HSE06 predicts that the (010) surface of MgCd2SSe2 (space group Cmc21) (7.3 Å film) has an ionisation energy of 6.54 eV.